{"formula": "o-HfO2", "sg": "Pca21", "case": "(V_{O} + V_{O}) complex", "xc": "HSE06", "pairing energy for (V_{O}-V_{O})^{••••} formed from V_{O}^{••} + V_{O}^{••} (energy released on pairing) [eV]": -0.15, "pairing energy for (V_{O}-V_{O})^{••} formed from V_{O}^{•} + V_{O}^{•} (energy released on pairing) [eV]": -0.03, "pairing energy for (V_{O}-V_{O})^{•} formed from V_{O}^{×} + V_{O}^{•} (energy released on pairing) [eV]": 0.12, "pairing energy for (V_{O}-V_{O})^{×} formed from V_{O}^{×} + V_{O}^{×} (energy released on pairing) [eV]": 0.07, "pairing energy for (V_{O}-V_{O})′′ formed from V_{O}′ + V_{O}′ (energy released on pairing) [eV]": 0.38, "pairing energy for (V_{O}-V_{O})′′′′ formed from V_{O}′′ + V_{O}′′ (energy released on pairing) [eV]": 0.59}